single gas-phase pair of neutral S and Zn atoms, lowest electronic state found, head-on collision, by centre-of-mass energy
functional: scalar-relativistic Hartree-Fock
remark: not checked against measurements
distance of closest approach (at 1 eV): 1.817 Å
distance of closest approach (at 3 eV): 1.664 Å
distance of closest approach (at 10 eV): 1.435 Å
distance of closest approach (at 30 eV): 1.188 Å
distance of closest approach (at 100 eV): 0.906 Å
distance of closest approach (at 300 eV): 0.694 Å

single gas-phase pair of neutral Na and Zr atoms, lowest electronic state found, head-on collision, by centre-of-mass energy
functional: scalar-relativistic PBE0
remark: not checked against measurements
distance of closest approach (at 1 eV): 2.149 Å
distance of closest approach (at 3 eV): 1.881 Å
distance of closest approach (at 10 eV): 1.555 Å
distance of closest approach (at 30 eV): 1.271 Å
distance of closest approach (at 100 eV): 0.948 Å
distance of closest approach (at 300 eV): 0.698 Å

single gas-phase pair of neutral Sn and Pt atoms, lowest electronic state found, head-on collision, by centre-of-mass energy
functional: scalar-relativistic LDA
remark: not checked against measurements; lacks spin-orbit coupling, which matters here
distance of closest approach (at 1 eV): 1.822 Å
distance of closest approach (at 3 eV): 1.775 Å
distance of closest approach (at 10 eV): 1.665 Å
distance of closest approach (at 30 eV): 1.496 Å
distance of closest approach (at 100 eV): 1.251 Å
distance of closest approach (at 300 eV): 1.005 Å

single gas-phase pair of neutral B and Na atoms, lowest electronic state found, head-on collision, by centre-of-mass energy
functional: scalar-relativistic Hartree-Fock
remark: not checked against measurements
distance of closest approach (at 1000 eV): 0.2344 Å
distance of closest approach (at 3000 eV): 0.1268 Å

single gas-phase pair of neutral Sb and Hg atoms, lowest electronic state found, head-on collision, by centre-of-mass energy
functional: scalar-relativistic CCSD(T)
remark: not checked against measurements
distance of closest approach (at 1 eV): 2.417 Å
distance of closest approach (at 3 eV): 2.114 Å
distance of closest approach (at 10 eV): 1.831 Å
distance of closest approach (at 30 eV): 1.570 Å
distance of closest approach (at 100 eV): 1.288 Å
distance of closest approach (at 300 eV): 1.035 Å

an isolated pair of neutral Kr and Zr atoms, lowest electronic state found, head-on collision, by centre-of-mass energy
functional: scalar-relativistic CCSD(T)
remark: not checked against measurements
distance of closest approach (at 1 eV): 2.448 Å
distance of closest approach (at 3 eV): 2.136 Å
distance of closest approach (at 10 eV): 1.810 Å
distance of closest approach (at 30 eV): 1.503 Å
distance of closest approach (at 100 eV): 1.179 Å
distance of closest approach (at 300 eV): 0.896 Å

an isolated pair of neutral Se and Pt atoms, lowest electronic state found, head-on collision, by centre-of-mass energy
functional: scalar-relativistic CCSD(T)
remark: not checked against measurements
distance of closest approach (at 300 eV): 0.928 Å
distance of closest approach (at 1000 eV): 0.686 Å
distance of closest approach (at 3000 eV): 0.507 Å

single gas-phase pair of neutral Cl and Ca atoms, lowest electronic state found, head-on collision, by centre-of-mass energy
functional: scalar-relativistic LDA
remark: not checked against measurements
distance of closest approach (at 1 eV): 1.711 Å
distance of closest approach (at 3 eV): 1.646 Å
distance of closest approach (at 10 eV): 1.489 Å
distance of closest approach (at 30 eV): 1.251 Å
distance of closest approach (at 100 eV): 0.952 Å
distance of closest approach (at 300 eV): 0.709 Å

single gas-phase pair of neutral C and Au atoms, lowest electronic state found, head-on collision, by centre-of-mass energy
functional: scalar-relativistic ωB97M-V
remark: not checked against measurements
distance of closest approach (at 1 eV): 1.450 Å
distance of closest approach (at 3 eV): 1.385 Å
distance of closest approach (at 10 eV): 1.251 Å
distance of closest approach (at 30 eV): 1.075 Å
distance of closest approach (at 100 eV): 0.856 Å
distance of closest approach (at 300 eV): 0.659 Å

single gas-phase pair of neutral Rb and Tl atoms, lowest electronic state found, head-on collision, by centre-of-mass energy
functional: scalar-relativistic Hartree-Fock
remark: not checked against measurements
distance of closest approach (at 300 eV): 0.979 Å
distance of closest approach (at 1000 eV): 0.725 Å
distance of closest approach (at 3000 eV): 0.526 Å

single gas-phase pair of neutral B and Co atoms, lowest electronic state found, head-on collision, by centre-of-mass energy
functional: scalar-relativistic Hartree-Fock
remark: not checked against measurements
distance of closest approach (at 10 eV): 1.150 Å
distance of closest approach (at 30 eV): 0.907 Å
distance of closest approach (at 100 eV): 0.684 Å
distance of closest approach (at 300 eV): 0.4994 Å
distance of closest approach (at 1000 eV): 0.3151 Å
distance of closest approach (at 3000 eV): 0.194 Å

single gas-phase pair of neutral Te and Bi atoms, lowest electronic state found, head-on collision, by centre-of-mass energy
functional: scalar-relativistic ωB97M-V
remark: not checked against measurements
distance of closest approach (at 300 eV): 1.056 Å
distance of closest approach (at 1000 eV): 0.791 Å
distance of closest approach (at 3000 eV): 0.579 Å

single gas-phase pair of neutral N and Y atoms, lowest electronic state found, head-on collision, by centre-of-mass energy
functional: scalar-relativistic PBE0
remark: not checked against measurements
distance of closest approach (at 1000 eV): 0.4135 Å
distance of closest approach (at 3000 eV): 0.2659 Å

single gas-phase pair of neutral Ti and As atoms, lowest electronic state found, head-on collision, by centre-of-mass energy
functional: scalar-relativistic LDA
remark: not checked against measurements
distance of closest approach (at 1 eV): 1.667 Å
distance of closest approach (at 3 eV): 1.610 Å
distance of closest approach (at 10 eV): 1.471 Å
distance of closest approach (at 30 eV): 1.265 Å
distance of closest approach (at 100 eV): 1.009 Å
distance of closest approach (at 300 eV): 0.767 Å

single gas-phase pair of neutral Kr and Nb atoms, lowest electronic state found, head-on collision, by centre-of-mass energy
functional: scalar-relativistic Hartree-Fock
remark: not checked against measurements
distance of closest approach (at 1 eV): 2.466 Å
distance of closest approach (at 3 eV): 2.157 Å
distance of closest approach (at 10 eV): 1.824 Å
distance of closest approach (at 30 eV): 1.513 Å
distance of closest approach (at 100 eV): 1.183 Å
distance of closest approach (at 300 eV): 0.902 Å

single gas-phase pair of neutral Li and K atoms, lowest electronic state found, head-on collision, by centre-of-mass energy
functional: scalar-relativistic LDA
remark: not checked against measurements
distance of closest approach (at 1000 eV): 0.2432 Å
distance of closest approach (at 3000 eV): 0.1282 Å

an isolated pair of neutral V and As atoms, lowest electronic state found, head-on collision, by centre-of-mass energy
functional: scalar-relativistic PBE0
remark: not checked against measurements
distance of closest approach (at 1 eV): 1.753 Å
distance of closest approach (at 3 eV): 1.669 Å
distance of closest approach (at 10 eV): 1.498 Å
distance of closest approach (at 30 eV): 1.273 Å
distance of closest approach (at 100 eV): 1.014 Å
distance of closest approach (at 300 eV): 0.772 Å

single gas-phase pair of neutral Si and La atoms, lowest electronic state found, head-on collision, by centre-of-mass energy
functional: scalar-relativistic LDA
remark: not checked against measurements
distance of closest approach (at 1 eV): 1.829 Å
distance of closest approach (at 3 eV): 1.755 Å
distance of closest approach (at 10 eV): 1.597 Å
distance of closest approach (at 30 eV): 1.385 Å
distance of closest approach (at 100 eV): 1.097 Å
distance of closest approach (at 300 eV): 0.805 Å

single gas-phase pair of neutral Mg and Os atoms, lowest electronic state found, head-on collision, by centre-of-mass energy
functional: scalar-relativistic Hartree-Fock
remark: not checked against measurements; lacks spin-orbit coupling, which matters here
distance of closest approach (at 1 eV): 2.176 Å
distance of closest approach (at 3 eV): 1.932 Å
distance of closest approach (at 10 eV): 1.615 Å
distance of closest approach (at 30 eV): 1.319 Å
distance of closest approach (at 100 eV): 1.025 Å

an isolated pair of neutral Ag and Ba atoms, lowest electronic state found, head-on collision, by centre-of-mass energy
functional: scalar-relativistic ωB97M-V
remark: not checked against measurements
distance of closest approach (at 1 eV): 2.265 Å
distance of closest approach (at 3 eV): 2.078 Å
distance of closest approach (at 10 eV): 1.797 Å
distance of closest approach (at 30 eV): 1.522 Å
distance of closest approach (at 100 eV): 1.232 Å
distance of closest approach (at 300 eV): 0.988 Å

single gas-phase pair of neutral As and Ta atoms, lowest electronic state found, head-on collision, by centre-of-mass energy
functional: scalar-relativistic PBE0
remark: not checked against measurements; lacks spin-orbit coupling, which matters here
distance of closest approach (at 1 eV): 1.799 Å
distance of closest approach (at 3 eV): 1.737 Å
distance of closest approach (at 10 eV): 1.604 Å
distance of closest approach (at 30 eV): 1.401 Å
distance of closest approach (at 100 eV): 1.135 Å

single gas-phase pair of neutral Rh and Hg atoms, lowest electronic state found, head-on collision, by centre-of-mass energy
functional: scalar-relativistic CCSD(T)
remark: not checked against measurements
distance of closest approach (at 1 eV): 2.152 Å
distance of closest approach (at 3 eV): 2.007 Å
distance of closest approach (at 10 eV): 1.777 Å
distance of closest approach (at 30 eV): 1.531 Å
distance of closest approach (at 100 eV): 1.246 Å

an isolated pair of neutral V and Mn atoms, lowest electronic state found, head-on collision, by centre-of-mass energy
functional: scalar-relativistic MP2
remark: not checked against measurements; less sure, as one determinant describes the pair poorly; far from CCSD(T), as second order isn't enough
distance of closest approach (at 3 eV): 1.194 Å
distance of closest approach (at 10 eV): 1.141 Å

single gas-phase pair of neutral Ar and Zn atoms, lowest electronic state found, head-on collision, by centre-of-mass energy
functional: scalar-relativistic Hartree-Fock
remark: not checked against measurements
distance of closest approach (at 1 eV): 2.454 Å
distance of closest approach (at 3 eV): 1.984 Å
distance of closest approach (at 10 eV): 1.575 Å
distance of closest approach (at 30 eV): 1.268 Å
distance of closest approach (at 100 eV): 0.953 Å
distance of closest approach (at 300 eV): 0.712 Å

single gas-phase pair of neutral Rb and Ta atoms, lowest electronic state found, head-on collision, by centre-of-mass energy
functional: scalar-relativistic Hartree-Fock
remark: not checked against measurements
distance of closest approach (at 300 eV): 0.939 Å
distance of closest approach (at 1000 eV): 0.688 Å
distance of closest approach (at 3000 eV): 0.509 Å

an isolated pair of neutral Be and Cd atoms, lowest electronic state found, head-on collision, by centre-of-mass energy
functional: scalar-relativistic LDA
remark: not checked against measurements
distance of closest approach (at 1000 eV): 0.3627 Å
distance of closest approach (at 3000 eV): 0.2256 Å

single gas-phase pair of neutral C and Nb atoms, lowest electronic state found, head-on collision, by centre-of-mass energy
functional: scalar-relativistic CCSD(T)
remark: not checked against measurements
distance of closest approach (at 1000 eV): 0.399 Å
distance of closest approach (at 3000 eV): 0.2543 Å

an isolated pair of neutral Ar and Os atoms, lowest electronic state found, head-on collision, by centre-of-mass energy
functional: scalar-relativistic CCSD(T)
remark: not checked against measurements; lacks spin-orbit coupling, which matters here
distance of closest approach (at 1 eV): 2.335 Å
distance of closest approach (at 3 eV): 1.973 Å
distance of closest approach (at 10 eV): 1.635 Å
distance of closest approach (at 30 eV): 1.359 Å
distance of closest approach (at 100 eV): 1.075 Å

an isolated pair of neutral Y and Ir atoms, lowest electronic state found, head-on collision, by centre-of-mass energy
functional: scalar-relativistic LDA
remark: not checked against measurements
distance of closest approach (at 300 eV): 0.943 Å
distance of closest approach (at 1000 eV): 0.710 Å
distance of closest approach (at 3000 eV): 0.521 Å

single gas-phase pair of neutral Cl and I atoms, lowest electronic state found, head-on collision, by centre-of-mass energy
functional: scalar-relativistic PBE0
remark: not checked against measurements
distance of closest approach (at 1000 eV): 0.592 Å
distance of closest approach (at 3000 eV): 0.3979 Å

single gas-phase pair of neutral B and Hf atoms, lowest electronic state found, head-on collision, by centre-of-mass energy
functional: scalar-relativistic Hartree-Fock
remark: not checked against measurements
distance of closest approach (at 1000 eV): 0.4121 Å
distance of closest approach (at 3000 eV): 0.2684 Å

single gas-phase pair of neutral Al and Ir atoms, lowest electronic state found, head-on collision, by centre-of-mass energy
functional: scalar-relativistic PBE0
remark: not checked against measurements
distance of closest approach (at 300 eV): 0.792 Å
distance of closest approach (at 1000 eV): 0.560 Å
distance of closest approach (at 3000 eV): 0.3904 Å